Simulation summary

According to DFT-PBEsol, the diamond C(111):F surface (ε = −2%) has a grafting energy of 1.33 eV per site.
According to DFT-PBEsol, −2.4%-strained Si-polar 3C-SiC(111) with adsorbed bromine has a grafting energy of 0.423 eV per site.
At the DFT code (LDA) level, ⅔ H + ⅓ Cl on Si(111) at −1% strain shows a grafting energy of -0.245 eV per site, an ionisation potential of 5.18 eV and an electron affinity of 4.80 eV.
At the DFT code (LDA) level, ⅔ H + ⅓ SH on Si(111) at +2% strain shows a grafting energy of -0.157 eV per site and an electron affinity of 4.54 eV.
According to our DFT code (LDA), CH₃/Si(111) under −3% strain has a grafting energy of 0.267 eV per site and an ionisation potential of 3.53 eV.
According to VASP (PBE), a slab of Ge(111) (surface site fractions ⅔ Br and ⅓ H, lattice strain +0.5%) has a grafting energy of -0.453 eV per site.
At the DFT-PBEsol level, (111)-oriented diamond with surface coverages of ⅓ OH and ⅔ H under an applied strain of −2% shows a grafting energy of 0.308 eV per site.
According to VASP (PBE), CN/F/I-functionalized Si(111) (1/3 coverage each, ε = +1%) has a grafting energy of -0.500 eV per site, an ionisation potential of 6.53 eV and an electron affinity of 6.02 eV.
At the DFT-PBEsol level, the 3C-SiC(111) Si face with a mixed CN/Cl (2:1) termination shows a grafting energy of -0.000124 eV per site.